DFT results

LDA gives a sheet of PbF4 in I4/mmm (2 layers) an electron band mass of 0.88 m₀.

PBE predicts that Zn2MgBa3B3O9F3 in R3 has an electron band mass of 0.49 m₀.

rev-vdW-DF2 predicts that Hf4TeSe6S in P3m1 has an electron band mass of 0.50 m₀.

r²SCAN+rVV10 predicts that a sheet of HfSSe in C2/m (2 layers) has an electron band mass of 0.51 m₀.

PBE predicts that indium aluminum sulfide (InAlS3) in R3c has an electron band mass of 0.14 m₀.

PBEsol predicts that Al3SbAs2 in Cmc2_1 (remark: doubtful) has an electron band mass of 0.30 m₀.

rSCAN predicts that ordered MgScAl0.5Ga0.5O4 in Pm has an electron band mass of 0.46 m₀.

rev-vdW-DF2 predicts that WSeTe in P6_3mc has an electron band mass of 0.46 m₀.